DFT results

When C6H6ClNO2 [P21/m] is calculated with r2SCAN+rVV10, the mean Bader charge (C) is 0.47 e, the mean Bader charge (H) is 0.29 e, the mean Bader charge (O) is -1.23 e, the mean Bader charge (N) is -1.35 e and the mean Bader charge (Cl) is -0.77 e.
When Ba2(C3O3N3)(OCN) [P-1] is calculated with HSE06, the computed band gap is 5.74 eV.